Simulation summary

monoclinic InMnF<sub>3</sub> [C2/m], (100) facet, slab thickness = 10.8 Å by r2SCAN (remark: not the ground state) => CBM depth below vacuum 2.6 eV
monoclinic Ba<sub>2</sub>SrIn<sub>2</sub>As<sub>4</sub> [C2/m], (010) facet, slab thickness = 8.7 Å by HSE06 => CBM depth below vacuum 3.0 eV
monoclinic SbSeO [C2], freestanding sheet, 2-layer stack by rev-vdW-DF2 => CBM depth below vacuum 4.0 eV
hexagonal BaSrO<sub>2</sub> [P-6m2], (11-20) facet, slab thickness = 3.6 Å by PBEsol => CBM depth below vacuum 1.0 eV
orthorhombic CsBeF<sub>3</sub> [P2<sub>1</sub>2<sub>1</sub>2<sub>1</sub>], (001) facet, slab thickness = 12.9 Å by PBEsol => CBM depth below vacuum 0.7 eV
WMo2Se4Te2, sheet by HSE06 (remark: doubtful) => CBM depth below vacuum 4.0 eV
Ba2MgAl2As4 [C2/m], (010) surface, 4.0 Å film by r2SCAN+rVV10 => CBM depth below vacuum 2.1 eV
RbCaCl3 [R3c], (11-20) surface, 11.3 Å film by PBEsol+D3 => CBM depth below vacuum 1.8 eV